DFT results

r2SCAN-D4//ωB97X-D3(BJ) predicts that the electron-attachment-induced cleavage of vapor-phase TaO2Cl into neutral TaOCl and the atomic oxygen anion (remark: not checked against measurements; a ground state's spin is unsure; lacks the spin-orbit correction) has a minimum energy thermochemically required for the reaction at 0 K of 5.60 eV.
r2SCAN+rVV10 predicts that Zr(NMe2)4 adsorbed on Ir(111), with a quarter layer of O in fcc hollows (2×2) (coverage 0.98 per nm², intact) has a shortest Zr-Ir bond length between adsorbate and surface of 2.79 Å, a shortest Zr-O bond length between adsorbate and surface of 2.26 Å, a shortest N-Ir bond length between adsorbate and surface of 2.16 Å, a maximum adsorption-induced Zr–N bond length change of 0.370 Å, a maximum adsorption-induced C–N bond length change of 0.035 Å and a maximum adsorption-induced C–H bond length change of -0.016 Å.
HSE06-D3(BJ)//r2SCAN+rVV10 predicts that the reaction B(CH3)3(g) → B(CH3)2* + CH3* (dissociative adsorption) at two bonded surface atoms (bare Si and bare Si) on H/Si(110) surface, H-covered everywhere but the reaction site (lateral cell area of 1.25 nm²) (remark: r2SCAN+rVV10 missed its lab check on barriers) has an activation energy from the adsorbed state of 0.26 eV, an ETS relative to separated reactants of -0.17 eV, an Ea,rev of 1.88 eV and an effective energy barrier (largest climb from any state to any later state on the path) of 0.26 eV.
PBEsol on r2SCAN geometries predicts that substitutional aluminum on an tantalum site in a-TaC (averaged over sites) (remark: not checked against measurements; a learned potential made the glass; some hops don't start from their lowest state; some hops end in hardly any well; sites were chosen for an easy hop of the host's atom) has an energy barrier for hopping into an adjacent Ta vacancy of 0.18 eV.
r2SCAN+rVV10//rev-vdW-DF2 gives the reaction AlH3(N(CH3)3)* → AlH3* + N(CH3)3* on Ru(0001) precovered with 13.8 Al per nm² (lateral cell area: 1.02 nm²) (remark: the same calculation in rev-vdW-DF2 missed its lab check on clean surfaces' barriers; the surface itself rearranges; no saddle, as the path falls straight to the products; the top lies below the separated reactants or products) an E_max of the proposed path vs. gas-phase reactant of -1.63 eV.
optB88-vdW//rev-vdW-DF2 predicts that cyclo[C(CH)CCHCHCH](ads) → CHCCHCHCHC(ads) on Pt(111) (remark: not checked against measurements) has a reaction energy with each species adsorbed separately of -0.55 eV.
DFT (r2SCAN) predicts that LaPd5 (space group P6/mmm, No. 191) (relaxed using the r2SCAN functional) has a vF (Fermi-surface average) of 3.87 ×10⁵ m/s.
PBE0-D3(BJ) gives the gas-phase reaction Ti(NMe2)4(PMe3) → Ti(NMe2)4 + PMe3 (remark: not checked against measurements) a ΔH_diss(298 K) of the bond of 24.1 kJ/mol and a reaction entropy at 298 K and 1 bar of 180 J/(mol K).
r2SCAN+rVV10 predicts that TiCl4/H:4H-SiC(0001), with each top-layer Si bonded to a single H (coverage 1.02 × 10¹⁴ cm⁻², molecular state) (remark: not checked against measurements) has a ΔE_ads (negative means binding) of -0.30 eV.
optB88-vdW//r2SCAN+rVV10 gives the reaction [C4H4N]* + HfCp(NMe2)3 → NMe2* + [C4H4N]Hf(C5H5)(NMe2)2* (HfCp(NMe2)3 = (cyclopentadienyl)tris(dimethylamido)hafnium) at a full inhibitor layer of pyrrole (bound by pyrrole → C4H4N* + ½ H2; 4.0 per nm²) on pristine Cu(111) (slab cell with a surface area of 1.48 nm²) (remark: not checked against measurements; a surface atom is drawn up, over an unknown barrier) a reaction energy from the separated reactants to the adsorbed products of -0.39 eV.
hybrid DFT (HSE06) gives hydrogen interstitial close to the amorphous ZrO2/amorphous SiO2 interface (distance to interface 1 = 0.8 Å, in a-SiO2, CN(O) = 1 at q = +1, CN(Zr) = 1 at q = -1) (remark: one site in one model; a metastable level; the H stays a proton, with its electrons on the stack's own atoms; not converged with the cell's size; its depth differs with its charge; this method missed its lab check) a (+1/0) charge transition level above the VBM of amorphous ZrO2 of 4.66 eV, a thermodynamic transition level (+1/0), energy below the conduction band minimum of amorphous ZrO2 of 0.41 eV, a (+1/0) charge transition level above the VBM of amorphous SiO2 of 5.43 eV and a thermodynamic transition level (+1/0), energy below the conduction band minimum of amorphous SiO2 of 2.05 eV.
r2SCAN+rVV10 predicts that a freestanding (110)-oriented monoclinic ZrO2 (P21/c) thin film with a thickness of 8 cation layers (NH3 coverage of 1 per 39 Å² on each side) (remark: not checked against measurements; sensitive to the arrangement of H; the k-mesh can miss a band edge) has an electron affinity from the bulk CBM, averaged over both surfaces of 0.73 eV.
r2SCAN+rVV10 predicts that a single Co atom adsorbed at the B step edge (triangular microfacet) of Al(111) (remark: the adatom is metastable, as it's lower once it enters or rearranges the surface) has a distance to the nearest Al atom at the step's foot of 2.20 Å and an absolute Hirshfeld spin magnetic moment at the base of the step of 0.00 μ_B.
RPBE on rescaled rev-vdW-DF2 geometries predicts that a single Ga-for-Mo substitution 2.4 Å deep in the Si-terminated (10-11) slab of hexagonal MoSi2 (remark: the same calculation in rev-vdW-DF2 missed its lab check on pure metals; metastable, as a structure with a displaced host atom lies lower) has a substitutional incorporation energy (Ga source: gaseous GaH3 minus 3/2 H2, Mo sink: crystalline Mo) of 1.93 eV and a segregation energy relative to the equivalent site 4.6 Å below the surface (negative if this site is favored) of -0.75 eV.
RPBE//rev-vdW-DF2 predicts that the ligand detachment step W((CH3)3CN)2(ad) → W((CH3)3CN)(ad) + (CH3)3CN(ad) on the (110) facet of W (remark: this method puts whole depositions too far uphill; a bond is so stretched that an adsorbate may be little more than its pieces; a ligand is bound by another atom than usual) has a reaction energy with each species adsorbed separately of -0.19 eV.
DFT (r2SCAN) predicts that Ge on Al's site in α-Al2O3 (space group R-3c) (in its lowest form at each charge) (remark: not checked against measurements) has a lowest principal value of the force dipole tensor at defect charge q = +1, Fermi level at the top of the valence band (positive when it dilates the crystal) of 0.1 eV, an intermediate principal component of the defect elastic dipole in charge state +1, Fermi energy at the valence-band maximum, positive for a defect that expands the host of 0.1 eV and a largest principal value of the elastic dipole tensor in charge state +1 with the Fermi level at the VBM (positive for lattice expansion) of 8.0 eV.
RPBE//r2SCAN+rVV10 predicts that the reaction OH* + aniline → NHPh* + H2O (surface group's replacement) on hydroxylated bixbyite In2O3(111) surface with a bridging OH density of 3.4 nm⁻² (lateral cell area of 1.78 nm²) (remark: not checked against measurements; the product isn't quite the equation's) has a net reaction energy including product desorption, from separated reactants to separated products of 0.84 eV, an energy of the adsorbed products relative to the separated reactants, before desorption of 0.24 eV and a ΔE_des of the gaseous product of 0.61 eV.
transition-state theory on rev-vdW-DF2//r2SCAN+rVV10 predicts that the reaction RuCpEt(CO)2 → Ru(C5H5)Et(CO)* + CO (RuCpEt(CO)2 = dicarbonyl(cyclopentadienyl)(ethyl)ruthenium) on methylated amorphous SiO2 with 2.8 × 10¹⁴ Si-CH3/cm² and 1.4 × 10¹⁴ OH/cm² (SiOCH model) (surface cell area 1.45 nm², p = 10 Pa) (remark: this method missed its lab check on sticking probabilities; one patch of a glass that a learned potential made; the slab may have a lower form; with estimated vibrations) has a log10 of the rate constant from the adsorbed state in s⁻¹ at 250 °C of -6.5.
DFT (LDA) predicts that an antiparallel HfS2 homobilayer with an interlayer registry midway between AbC AcB and AbC BaC (anions in capital letters, lowest plane first, gate-doped equally from both sides, carrier distribution at 300 K, atoms not allowed to move) (remark: not checked against measurements) has an electronic free energy relative to AbC AcB stacking with 3×10¹³ holes per cm² of 10.26 meV per unit cell, an electronic free energy relative to AbC AcB stacking with 1×10¹³ holes per cm² of 10.49 meV per unit cell, an electronic free energy relative to AbC AcB stacking with 0.3×10¹³ holes per cm² of 10.52 meV per unit cell, an electronic free energy relative to AbC AcB stacking with no carriers of 10.54 meV per unit cell, an electronic free energy relative to AbC AcB stacking with 0.3×10¹³ electrons per cm² of 10.57 meV per unit cell and an electronic free energy relative to AbC AcB stacking with 1×10¹³ electrons per cm² of 10.59 meV per unit cell.
HSE06-D3(BJ)//r2SCAN+rVV10 with a ωB97M-V cluster correction predicts that the etch step (*Ge)2GeF2 + H2O(g) → (*Ge)GeF2(OH) + *GeH (H2O breaking the Ge-Ge back bond; once the site has reacted with 1 HF) on hydrogen-passivated Ge(100)-2×1 surface with one hydrogen atom on each dimer atom (1.28 nm² slab model) (remark: not checked against measurements) has an energy change on adsorption of the intact reactant (negative if bound) of -0.34 eV and a reaction energy from separated reactants to product of 0.20 eV.
rev-vdW-DF2 predicts that the breakup of surface-bound Al(CH3CH(CH3)O)Cl into AlCl and CH3CH(CH3)O adsorbates on aluminum-terminated gamma-TiAl(110) has a length of the breaking Al-O bond in the transition state of 2.91 Å, a transition-state imaginary-mode wavenumber with immobile slab atoms, sign dropped of 60 cm^-1, a q_ads(TS), net Bader charge of -1.62 e and a ZPVE correction to the forward barrier height of -0.02 eV.
DFT (r2SCAN) gives a Zn atom (neighbours O at 1.88, 1.94 and 2.04 Å; nearest metal Ga at 3.00 Å; 1.89 Å from the defect) with the most spin in its sphere at an O vacancy (charge +1; the missing O was bonded to 4 Zn; nearest metals Zn at 1.9 Å, Zn at 2.0 Å, Zn at 2.3 Å, Zn at 2.5 Å and Zn at 2.6 Å) in amorphous In-Ga-Zn oxide (In:Ga:Zn = 1:3:6) (remark: a learned potential made the glass; it may ionize in a larger cell; this form is never the stable one in HSE06) a s-channel spin population in the atom's projector augmented-wave sphere of 0.038 electrons, a p component of the local spin magnetization in the PAW sphere of 0.037 electrons and a l = 2 spin population in the atom's PAW augmentation sphere of 0.013 electrons.
DD-RSH-CAM gives Co on Si's site in Si2ON2 (space group Cmc21) a Co–N nearest-neighbour bond length for charge -4 of 2.01 Å and a cobalt displacement from the lattice site in the -4 charge state of 0.43 Å.
hybrid DFT (HSE06) gives Ti on Hf's site in monoclinic HfO2 (space group P21/c) (charge -2, spin 1, about C1 symmetry, nucleus: O with 2 Hf at 1.97 to 2.04 Å and 1 Ti at 2.14 Å, 2.14 Å from the atom with the most spin) an isotropic part of the ¹⁷O hyperfine tensor of 3.25 MHz, an anisotropic ¹⁷O hyperfine coupling constant b (A∥ = a + 2b) of -0.52 MHz, an e²qQ/h for ¹⁷O of 0.53 MHz, an electric field gradient asymmetry parameter of 0.70, a ∫(ρ↑ − ρ↓) dV over the atom's Voronoi cell of 0.043 electrons and a net s-electron spin within the atom's projector augmented-wave sphere of -0.001 electrons.